rutile TiO2 with 4 Sc for Ti and 4 Ta for Ti in 8 formula units, lowest arrangement found, stress-free, space group P-421m, the ideal rutile cell's axes a ≤ b
functional: PBEsol on r2SCAN+rVV10 geometries
remark: this method missed its lab check
high-frequency dielectric constant along a: 5.17
relative permittivity at optical frequencies for E ∥ b: 5.17
cc component of the high-frequency dielectric tensor ε∞: 5.62

rock-salt MgO with 1 Sr for Mg in 16 formula units, stress-free, space group Im-3m, pseudocubic axes a ≤ b ≤ c
functional: GGA-PBEsol
remark: the same calculation in PBEsol on the r2SCAN+rVV10 structure missed its lab check
high-frequency dielectric constant along a: 3.30
relative permittivity at optical frequencies for E ∥ b: 3.30
cc component of the high-frequency dielectric tensor ε∞: 3.30

anatase TiO2 with 2 Al for Ti and 2 Cl for O in 8 formula units, lowest arrangement found, stress-free, space group P-1, the ideal anatase cell's axes a ≤ b
functional: DFT-LDA
remark: the same calculation in PBEsol on the r2SCAN+rVV10 structure missed its lab check
high-frequency dielectric constant along a: 5.21
relative permittivity at optical frequencies for E ∥ b: 5.26
cc component of the high-frequency dielectric tensor ε∞: 4.81

Al-doped rutile TiO2 with 2 Al replacing Ti and 1 O vacancy per 8 formula units, lowest arrangement found, (100) film at 0% biaxial strain, space group Cm, the ideal rutile cell's axes
functional: DFT-LDA
remark: the same calculation in PBEsol on the r2SCAN+rVV10 structure missed its lab check
high-frequency dielectric constant along a: 5.63
relative permittivity at optical frequencies for E ∥ b: 5.64
cc component of the high-frequency dielectric tensor ε∞: 6.55

BaTiO3 in its perovskite form, (001)-oriented film under -1% biaxial strain, space group P4mm, pseudocubic setting with a ≤ b
functional: DFT-LDA
remark: the same calculation in PBEsol on the r2SCAN+rVV10 structure missed its lab check; functionals give different space groups
high-frequency dielectric constant along a: 6.54
relative permittivity at optical frequencies for E ∥ b: 6.54
cc component of the high-frequency dielectric tensor ε∞: 5.91

cell of 16 MgO formula units in the NaCl structure with 1 Be substituting for Mg, (001) thin film at a biaxial misfit strain of -1%, Cm symmetry, a ≤ b in pseudocubic notation
functional: DFT-LDA
remark: the same calculation in PBEsol on the r2SCAN+rVV10 structure missed its lab check
high-frequency dielectric constant along a: 3.11
relative permittivity at optical frequencies for E ∥ b: 3.11
cc component of the high-frequency dielectric tensor ε∞: 3.14

Si-doped rutile TiO2 (1 Si replacing Ti in 8 formula units), 0% biaxially strained (110) layer, C2/m symmetry, axes in the ideal rutile setting, a ≤ b
functional: GGA-PBEsol
remark: the same calculation in PBEsol on the r2SCAN+rVV10 structure missed its lab check; for one orientation of the dopants
high-frequency dielectric constant along a: 6.61
relative permittivity at optical frequencies for E ∥ b: 6.61
cc component of the high-frequency dielectric tensor ε∞: 7.98

Ruddlesden-Popper Ca2SnO4, stress-free, space group Pbca, the ideal Ruddlesden-Popper cell's axes a ≤ b
functional: PBEsol on r2SCAN+rVV10 geometries
remark: this method missed its lab check
high-frequency dielectric constant along a: 3.97
relative permittivity at optical frequencies for E ∥ b: 3.97
cc component of the high-frequency dielectric tensor ε∞: 3.87

Ruddlesden-Popper-type Ca3Hf2O7, (001) film at -2% biaxial strain, space group Cmc21, the ideal Ruddlesden-Popper cell's axes a ≤ b
functional: PBEsol on r2SCAN+rVV10 geometries
remark: this method missed its lab check
high-frequency dielectric constant along a: 4.23
relative permittivity at optical frequencies for E ∥ b: 4.23
cc component of the high-frequency dielectric tensor ε∞: 4.18

Ruddlesden-Popper-type Ca2TiO4, P42/ncm film, (001) orientation, biaxial strain of +2%, a ≤ b along the ideal Ruddlesden-Popper axes
functional: DFT-LDA
remark: the same calculation in PBEsol on the r2SCAN+rVV10 structure missed its lab check
high-frequency dielectric constant along a: 5.15
relative permittivity at optical frequencies for E ∥ b: 5.15
cc component of the high-frequency dielectric tensor ε∞: 4.83

Sr/Ta co-substituted rutile TiO2 (1 Sr and 2 Ta per 8 f.u., each replacing one Ti), lowest-energy configuration found, relaxed to zero stress, space group Cm, parent rutile axes with a ≤ b
functional: GGA-PBEsol
remark: the same calculation in PBEsol on the r2SCAN+rVV10 structure missed its lab check
high-frequency dielectric constant along a: 5.07
relative permittivity at optical frequencies for E ∥ b: 5.07
cc component of the high-frequency dielectric tensor ε∞: 6.01

Sr-site-substituted SrHfO3 in the perovskite structure (6 Ca per 8 f.u.), one quasi-random supercell, stress: none, space group: P21/m, pseudocubic axes: a ≤ b ≤ c
functional: PBEsol on r2SCAN+rVV10 geometries
remark: this method missed its lab check
high-frequency dielectric constant along a: 4.40
relative permittivity at optical frequencies for E ∥ b: 4.44
cc component of the high-frequency dielectric tensor ε∞: 4.48

8-formula-unit perovskite SrHfO3 cell containing 2 Sc in place of Hf and 1 vacant O site, most stable configuration found, stress-free, Pm symmetry, pseudocubic setting (a ≤ b ≤ c)
functional: DFT-LDA
remark: the same calculation in PBEsol on the r2SCAN+rVV10 structure missed its lab check
high-frequency dielectric constant along a: 4.38
relative permittivity at optical frequencies for E ∥ b: 4.41
cc component of the high-frequency dielectric tensor ε∞: 4.43

(Ga, W) co-doped anatase TiO2 (2 Ga_Ti + 1 W_Ti in 8 f.u.), lowest-energy ordering found, mechanically free, monoclinic Cm, ideal anatase axes chosen so that a ≤ b
functional: PBEsol on r2SCAN+rVV10 geometries
remark: this method missed its lab check
high-frequency dielectric constant along a: 6.00
relative permittivity at optical frequencies for E ∥ b: 5.94
cc component of the high-frequency dielectric tensor ε∞: 5.65

anatase TiO2:Te (4 Te_Ti per 8 f.u.), one SQS realization, zero-stress geometry, s.g. P1, axes in the parent anatase setting with a ≤ b
functional: DFT-LDA
remark: the same calculation in PBEsol on the r2SCAN+rVV10 structure missed its lab check; the anatase cell is partly reconstructed; functionals give different forms of the anatase cell
high-frequency dielectric constant along a: 6.27
relative permittivity at optical frequencies for E ∥ b: 5.91
cc component of the high-frequency dielectric tensor ε∞: 6.16

perovskite SrTiO3 with 1 Zr for Ti in 4 formula units, (001) film clamped to the lattice of SrRuO3, space group P1, pseudocubic axes a ≤ b
functional: GGA-PBEsol
remark: the same calculation in PBEsol on the r2SCAN+rVV10 structure missed its lab check; functionals give different space groups; for one orientation of the dopants
high-frequency dielectric constant along a: 5.72
relative permittivity at optical frequencies for E ∥ b: 5.72
cc component of the high-frequency dielectric tensor ε∞: 5.48

perovskite SrTiO3 with 1 Sc for Ti and 1 interstitial H in 8 formula units, lowest arrangement found, stress-free, space group P1, pseudocubic axes a ≤ b ≤ c
functional: DFT-LDA
remark: the same calculation in PBEsol on the r2SCAN+rVV10 structure missed its lab check
high-frequency dielectric constant along a: 5.80
relative permittivity at optical frequencies for E ∥ b: 5.68
cc component of the high-frequency dielectric tensor ε∞: 5.84

a (001) superlattice of rock-salt MgO and BeO, 5 and 1 cation planes in turn, stress-free, space group P21, pseudocubic axes a ≤ b
functional: PBEsol on r2SCAN+rVV10 geometries
remark: this method missed its lab check; functionals give different space groups
high-frequency dielectric constant along a: 3.15
relative permittivity at optical frequencies for E ∥ b: 3.16
cc component of the high-frequency dielectric tensor ε∞: 3.21

anatase TiO2 with 2 Lu for Ti and 1 O vacancy in 12 formula units, lowest arrangement found, stress-free, space group P1, the ideal anatase cell's axes a ≤ b
functional: PBEsol on r2SCAN+rVV10 geometries
remark: this method missed its lab check
high-frequency dielectric constant along a: 5.84
relative permittivity at optical frequencies for E ∥ b: 5.33
cc component of the high-frequency dielectric tensor ε∞: 5.36

anatase cell of 8 TiO2 units with scandium replacing 2 of the titanium atoms and 2 H in the interstices, most stable ordering identified (P-1), optimized at zero stress, undistorted anatase axes labeled so that a ≤ b
functional: PBEsol on r2SCAN+rVV10 geometries
remark: this method missed its lab check
high-frequency dielectric constant along a: 5.55
relative permittivity at optical frequencies for E ∥ b: 6.09
cc component of the high-frequency dielectric tensor ε∞: 5.16

perovskite SrHfO3:Ga,F (1 Ga_Hf + 1 F_O per 8 f.u.), lowest-energy configuration found, zero stress, space group P1, pseudocubic axes with a ≤ b ≤ c
functional: GGA-PBEsol
remark: the same calculation in PBEsol on the r2SCAN+rVV10 structure missed its lab check
high-frequency dielectric constant along a: 4.36
relative permittivity at optical frequencies for E ∥ b: 4.37
cc component of the high-frequency dielectric tensor ε∞: 4.28

a (101) superlattice of rutile TiO2 and SiO2, 1 and 1 cation planes in turn, stress-free, space group P21, the ideal rutile cell's axes
functional: GGA-PBEsol
remark: the same calculation in PBEsol on the r2SCAN+rVV10 structure missed its lab check
high-frequency dielectric constant along a: 5.50
relative permittivity at optical frequencies for E ∥ b: 5.47
cc component of the high-frequency dielectric tensor ε∞: 6.27

Sr-site-substituted SrTiO3 in the perovskite structure (3 Ba per 4 f.u.), lowest arrangement found, (001) film at -2% biaxial strain, space group P4mm, pseudocubic axes a ≤ b
functional: PBEsol on r2SCAN+rVV10 geometries
remark: this method missed its lab check; for one orientation of the dopants
high-frequency dielectric constant along a: 6.30
relative permittivity at optical frequencies for E ∥ b: 6.30
cc component of the high-frequency dielectric tensor ε∞: 5.46

Al-doped rutile TiO2 with 2 Al replacing Ti and 1 O vacancy per 16 formula units, lowest arrangement found, (100) film at 0% biaxial strain, space group Fmm2, the ideal rutile cell's axes
functional: DFT-LDA
remark: the same calculation in PBEsol on the r2SCAN+rVV10 structure missed its lab check; functionals give different space groups
high-frequency dielectric constant along a: 6.27
relative permittivity at optical frequencies for E ∥ b: 6.27
cc component of the high-frequency dielectric tensor ε∞: 7.71